Computed values

* amorphous indium gallium zinc oxide with an atomic ratio of In:Ga:Zn = 10:1:1, O atom (bonded to 2 In and 2 Zn; 3.40 Å from the defect) at an O vacancy holding two H (charge +2; as one H on metal and a hydroxyl; the missing O was bonded to 2 In, 1 Ga and 1 Zn; nearest metals In at 2.1 Å, Zn at 2.2 Å, In at 2.2 Å, Ga at 2.4 Å and Ga at 3.7 Å): DFT-r2SCAN (remark: such values missed their lab check; a learned potential made the glass) quadrupole coupling C_Q of ¹⁷O 3.26 MHz, field-gradient asymmetry η 0.69
* amorphous indium gallium zinc oxide with an atomic ratio of In:Ga:Zn = 3:1:2, O atom (neighbours Zn at 1.96 Å (which has 5 O), In at 2.05 Å (5 O), In at 2.07 Å (5 O)), quenched structure 4, no defects, broadening of 1 eV, energy axis shifted so the ZnO peak matches experiment: LAK with a full core hole on r2SCAN geometries (remark: such values missed their lab check; a learned potential made the glass) onset of the O K-edge absorption (where the cross-section reaches 0.25 Mb) 530.95 eV, centroid of the O K-edge absorption (over 528 to 548 eV) 538.46 eV, peak energy of the O K-edge absorption (1st of 4 peaks) 532.1 eV, peak energy of the O K-edge absorption (2nd of 4 peaks) 534.6 eV, peak energy of the O K-edge absorption (3rd of 4 peaks) 539.7 eV, peak energy of the O K-edge absorption (4th of 4 peaks) 547.2 eV
* the aqueous cleavage of the Ga-O bond of Ga(OH)2(H2O)-OGa(OH)2(H2O) (a cluster model of Ga2O3) by HF2⁻, 3 further explicit waters, etchant at 1 mol/L, a path on which the metal first binds the new group: r2SCAN-D4/SMD//B3LYP-D4 (remark: this method missed its lab check; rough, as its top isn't a saddle; the metal has fewer neighbors than in many solids, so may react far more easily than its film; the metal may hold too few waters; ωB97M-V's barriers on metals are below measured ones; forms with a further bridge, which can be much lower, were left out) Gibbs energy barrier at 25 °C (largest rise from the reactants or any minimum reached first) 22.0 kJ/mol, log10 of the Eyring rate per bond in s⁻¹ (25 °C, 1 mol/L of etchant) 8.9
* clean Si(001)-(2×1) apart from the reaction site, reaction H* + Br* → HBr(g) (recombinative desorption) at the two atoms of one dimer (Si-H and Ge-Br), lateral cell area of 2.36 nm²: rev-vdW-DF2//r2SCAN+rVV10 (remark: not checked against measurements) reaction energy (to the separated products) 2.21 eV
* N on O's site in amorphous InGaZnO4 (cooled at 270 K/ps), at an O site originally bonded to Ga at 1.87 Å, Zn at 2.03 Å, Zn at 2.05 Å, In at 2.26 Å: HISS (remark: a learned potential made the glass; not checked against measurements, and a related check on crystals missed; one site in one model) transition level below conduction band (+1/-1) 1.62 eV, transition level above valence band (+1/-1) 1.80 eV
* titanium trialuminide (Al3Ti) [#139], W_{Al}, Al on 2b sites, Al3Ti prototype (D0_22): DFT-PBEsol (remark: not checked against measurements) formation energy relative to that of W's most stable site (extreme Al-rich limit, where a native defect costs no energy) 2.68 eV, formation energy relative to that of W's most stable site (extreme Ti-rich limit, where a native defect costs no energy) 0.19 eV, formation energy relative to that of W's most stable site (chemical potentials midway between their two extremes) 1.44 eV
* gas-phase reaction HfCl3Br → HfCl2Br + Cl: a collision-limit estimate on r2SCAN-D4//PBE0-D3(BJ) (remark: not checked against measurements) log10 of an upper bound on the high-pressure rate constant in s⁻¹ (200 °C) -38.5, log10 of an upper bound on the high-pressure rate constant in s⁻¹ (300 °C) -28.8, log10 of an upper bound on the high-pressure rate constant in s⁻¹ (400 °C) -22.0
* the reaction SiCl4* → SiCl3* + Cl* on Si-terminated PtSi(011) (axes b < a < c) precovered with 15.8 Si per nm², 1.58 nm² cell: rev-vdW-DF2 (remark: the search may have missed a lower arrangement of the layer) Cl-Si distance in the transition state (breaking bond) 2.17 Å, magnitude of the transition state's imaginary frequency (rigid slab) 42 cm-1, net Bader charge on the adsorbate in the transition state -0.46 e, zero-point correction to the forward barrier -0.03 eV
* clean TiN(100), O atom (in O3Ru; bonded to Ru, and to Ti of the surface; one of 3 alike) of the adsorbed product of the step RuO4 → RuO3* + O*, adsorbed at an areal density of 0.86/nm²: PBEsol ΔSCF on r2SCAN+rVV10 geometries (remark: not checked against measurements; may be in another magnetic state; the product may have lower forms) core-level O 1s binding-energy shift (relative to O bonded to Ru in gaseous RuO4, after adding the adsorbate-free surface's work function) -6.93 eV
* single-atom F adsorbate on free-standing penta-PdS2 monolayer: DFT-HSE06 (remark: not checked against measurements) binding energy of the free neutral atom to the sheet (positive if bound) 1.52 eV
* reaction 3 MoO2I2(g) → Mo(s) + 2 MoOI3(g) + 2 O2(g): ωB97M(2) with measured sublimation enthalpies (remark: the same calculation in ωB97M-V missed its lab check) reaction enthalpy at 298 K 9.40 eV
* cobalt (Co) [#194], N–vacancy complex, FM order, CN(N–Co) = 5: RPBE vibrational energy ħω of N in the fixed host (lowest of three modes) 47 meV, vibrational energy ħω of N in the fixed host (middle of three modes) 72 meV, vibrational energy ħω of N in the fixed host (highest of three modes) 73 meV